Simulation summary

Calculations on Sr9Ni7O21 (No. 167) with HSE06 yield an ε_inf of 4.72, an index of refraction (n) of 2.17, a Δn of 0.358, a normal-incidence reflectivity from ε_∞ of 0.137 and an electronic polarizability of 61.3 Å³ per formula unit.
Calculations on SrTiRuO6 (No. 3) with HSE06 yield an ε_inf of 7.82, an index of refraction (n) of 2.80, a Δn of 1.482, a normal-incidence reflectivity from ε_∞ of 0.224 and an electronic polarizability of 20.3 Å³ per formula unit.
With HSE06, we obtain for Ho3CuGeS7 (P63) an ε_inf of 6.70, an index of refraction (n) of 2.59, a Δn of 0.025, a normal-incidence reflectivity from ε_∞ of 0.196 and an electronic polarizability of 37.8 Å³ per formula unit.
With HSE06, we obtain for SrAs2O6 (No. 162) an ε_inf of 3.15, an index of refraction (n) of 1.78, a Δn of 0.147, a normal-incidence reflectivity from ε_∞ of 0.078 and an electronic polarizability of 11.2 Å³ per formula unit.
Calculations on Ru2As3P (No. 6) with r²SCAN yield an ε_inf of 19.3, a phonon contribution to the static permittivity of 11.8, an index of refraction (n) of 4.39, a Δn of 0.657, a normal-incidence reflectivity from ε_∞ of 0.396 and an electronic polarizability of 20.0 Å³ per formula unit.
With r²SCAN, we obtain for Ba2Zn2O2TeSe (No. 156) an ε_inf of 5.25, a phonon contribution to the static permittivity of 6.39, an index of refraction (n) of 2.29, a Δn of 0.288, a normal-incidence reflectivity from ε_∞ of 0.154 and an electronic polarizability of 27.4 Å³ per formula unit.
Calculations on Ba3HfSn2O9 (No. 164) with HSE06 yield an ε_inf of 4.05, an index of refraction (n) of 2.01, a Δn of 0.001, a normal-incidence reflectivity from ε_∞ of 0.113 and an electronic polarizability of 25.7 Å³ per formula unit.
With HSE06, we obtain for CrSn2F6 (No. 2) an ε_inf of 3.13, an index of refraction (n) of 1.77, a Δn of 0.127, a normal-incidence reflectivity from ε_∞ of 0.077 and an electronic polarizability of 13.8 Å³ per formula unit.
Calculations on RbV(HPO3)2 (Cmc21) with r²SCAN+U and HSE06 yield an ε_inf of 2.72, a phonon contribution to the static permittivity of 3.60, an index of refraction (n) of 1.65, a Δn of 0.136, a normal-incidence reflectivity from ε_∞ of 0.060 and an electronic polarizability of 13.8 Å³ per formula unit.
With r²SCAN, we obtain for MgHfN2 (No. 166) an ε_inf of 7.18, a phonon contribution to the static permittivity of 36.1, an index of refraction (n) of 2.68, a Δn of 0.383, a normal-incidence reflectivity from ε_∞ of 0.208 and an electronic polarizability of 7.21 Å³ per formula unit.
With HSE06, we obtain for FeVSbO6 (No. 102) an ε_inf of 5.46, an index of refraction (n) of 2.34, a Δn of 0.119, a normal-incidence reflectivity from ε_∞ of 0.160 and an electronic polarizability of 13.7 Å³ per formula unit.
With r²SCAN, we obtain for double perovskite La2MgPtO6 an ε_inf of 5.03, a phonon contribution to the static permittivity of 13.9, an index of refraction (n) of 2.24, a Δn of 0.030, a normal-incidence reflectivity from ε_∞ of 0.147 and an electronic polarizability of 17.1 Å³ per formula unit.
Calculations on Bi3(Se2O5)(SeO3)3F (No. 4) with r²SCAN yield an ε_inf of 3.89, a phonon contribution to the static permittivity of 11.3, an index of refraction (n) of 1.97, a Δn of 0.061, a normal-incidence reflectivity from ε_∞ of 0.107 and an electronic polarizability of 44.0 Å³ per formula unit.
With HSE06, we obtain for Sc6ReO12 (R-3) an ε_inf of 4.63, an index of refraction (n) of 2.15, a Δn of 0.051, a normal-incidence reflectivity from ε_∞ of 0.133 and an electronic polarizability of 28.1 Å³ per formula unit.
Calculations on tetragonal TlS (No. 140) with HSE06 yield an ε_inf of 8.07, an index of refraction (n) of 2.84, a Δn of 0.314, a normal-incidence reflectivity from ε_∞ of 0.230 and an electronic polarizability of 8.65 Å³ per formula unit.
With r²SCAN, we obtain for AlF3 (Pm-3m) an ε_inf of 1.85, a phonon contribution to the static permittivity of 2.76, an index of refraction (n) of 1.36, a Δn of 0.000, a normal-incidence reflectivity from ε_∞ of 0.023 and an electronic polarizability of 2.46 Å³ per formula unit. Experimentally, AlF3 (triclinic) has a refractive index of 1.38 (at 589 nm).